* Ti₅PdSb₂ (space group C2/c, no. 15), Hf-for-Ti substitution (Hf_{Ti}) (6-fold site), 1-in-20 replacement: DFT-PBEsol near-Fermi-level density of states (DOS, window half-width ≈ 0.4 eV) 1.195 states/eV per atom
* Ni6BSn2 (space group Fm-3m): DFT-PBEsol near-Fermi-level density of states (DOS, window half-width ≈ 0.4 eV) 0.591 states/eV per atom
* NbWSe₃Te (space group P3m1, no. 156), Br-for-Te substitution (Br_{Te}) (site 2 of 2), 1-in-6 replacement: optB88-vdW near-Fermi-level density of states (DOS, window half-width ≈ 0.4 eV) 0.466 states/eV per atom
* Sc₆GeS₅ (space group C2/m, no. 12): r2SCAN+rVV10 near-Fermi-level density of states (DOS, window half-width ≈ 0.4 eV) 0.435 states/eV per atom
* NbMo₃S₃Se₅ (space group Cm, no. 8), Br-for-Se substitution (Br_{Se}) (site 3 of 5), 1-in-10 replacement: rev-vdW-DF2 near-Fermi-level density of states (DOS, window half-width ≈ 0.4 eV) 0.333 states/eV per atom
* Nb₃W₄ (space group R3, no. 146): DFT-PBEsol near-Fermi-level density of states (DOS, window half-width ≈ 0.4 eV) 0.582 states/eV per atom
* HfTaTi₂Se₈ (space group Cm, no. 8): DFT-r2SCAN near-Fermi-level density of states (DOS, window half-width ≈ 0.4 eV) 0.379 states/eV per atom
* TaNbC₂ (space group R3̄m, no. 166), neutral antisite Ta on the Nb sublattice (Ta_{Nb}), calculated in a cell of 32 atoms: DFT-r2SCAN near-Fermi-level density of states (DOS, window half-width ≈ 0.4 eV) 0.326 states/eV per atom
* Ba₃LaAu₄ (space group P4/mmm, no. 123), Pt-for-Au substitution (Pt_{Au}) (8-fold site), 1-in-16 replacement: DFT-HSE06 near-Fermi-level density of states (DOS, window half-width ≈ 0.4 eV) 0.638 states/eV per atom
* Pd₃InSn₂ (space group C2/m, no. 12), Zn-for-In substitution (Zn_{In}), 1-in-6 replacement: DFT-HSE06 near-Fermi-level density of states (DOS, window half-width ≈ 0.4 eV) 0.365 states/eV per atom
* Y4InS2 (space group P21/m), Ge substituting for In, 1 in 4: DFT (LDA) near-Fermi-level density of states (DOS, window half-width ≈ 0.4 eV) 0.653 states/eV per atom
* TiMo₃Se₇Te (space group P1, no. 1), Cl-for-Se substitution (Cl_{Se}) (site 3 of 7), 1-in-14 replacement: rVV10 near-Fermi-level density of states (DOS, window half-width ≈ 0.4 eV) 0.429 states/eV per atom
* ZrRu₃C (space group Pm3̄m, no. 221), Y-for-Zr substitution (Y_{Zr}), 1-in-8 replacement: HSE12s near-Fermi-level density of states (DOS, window half-width ≈ 0.4 eV) 0.210 states/eV per atom
* HfOsP (space group P31m, no. 157), S-for-P substitution (S_{P}) (next to 6 Hf and 3 Os), 1-in-9 replacement: DFT-PBEsol near-Fermi-level density of states (DOS, window half-width ≈ 0.4 eV) 0.432 states/eV per atom
* TaMo₃Se₇Te (space group Cm, no. 8), neutral Mo vacancy (V_{Mo}) (next to 5 Se and 1 Te), calculated in a cell of 24 atoms: mBEEF near-Fermi-level density of states (DOS, window half-width ≈ 0.4 eV) 0.410 states/eV per atom
* WNi₇ (space group P6̄m2, no. 187): DFT (LDA) near-Fermi-level density of states (DOS, window half-width ≈ 0.4 eV) 1.263 states/eV per atom
* Ir₃Zn₂ (space group R3̄m, no. 166), Au-for-Zn substitution (Au_{Zn}), 1-in-14 replacement: GAM near-Fermi-level density of states (DOS, window half-width ≈ 0.4 eV) 0.808 states/eV per atom
* La2Rh2Au (space group P4/mbm), neutral Au vacancy, 30-atom cell: DFT-PBEsol near-Fermi-level density of states (DOS, window half-width ≈ 0.4 eV) 0.599 states/eV per atom
* Hf₄ZnGa (space group P4/mcc, no. 124): r2SCAN+SOC near-Fermi-level density of states (DOS, window half-width ≈ 0.4 eV) 0.993 states/eV per atom
* MgZr3 (space group P4/mmm), neutral Zr vacancy (next to 4 Mg and 8 Zr), 36-atom cell: DFT-PBEsol near-Fermi-level density of states (DOS, window half-width ≈ 0.4 eV) 1.002 states/eV per atom
* YIrZn (space group P31m), Gd substituting for Y, 1 in 9: optPBE-vdW near-Fermi-level density of states (DOS, window half-width ≈ 0.4 eV) 0.474 states/eV per atom, spin polarization near the Fermi level -1.04 %, total magnetic moment per cell 7.023 μB, largest local spin magnetic moment μ_spin 6.762 μB
* Mn₃CuSn₂S₈ (space group R3m, no. 160): DFT-r2SCAN (remark: doubtful: it relaxed to a cell whose proportions differ from the given one's by over 8%) near-Fermi-level density of states (DOS, window half-width ≈ 0.4 eV) 0.317 states/eV per atom, spin polarization near the Fermi level 66.32 %, largest local spin magnetic moment μ_spin 4.219 μB
* Sc₅CO₅ (space group C2/m, no. 12): DFT-PBEsol near-Fermi-level density of states (DOS, window half-width ≈ 0.4 eV) 0.177 states/eV per atom, GH 115.7 GPa, modulus of elasticity (Hill average) 283.2 GPa, polycrystalline Poisson's ratio ν (Hill average) 0.224, speed of sound (longitudinal, polycrystalline) 8.913 km s⁻¹, S-wave velocity of the polycrystalline material 5.318 km s⁻¹
* SrPt₃Ga₄ (space group P4/mmm, no. 123), Ni-for-Pt substitution (Ni_{Pt}) (5-fold site), 16.7% Ni doping: BEEF-vdW near-Fermi-level density of states (DOS, window half-width ≈ 0.4 eV) 0.484 states/eV per atom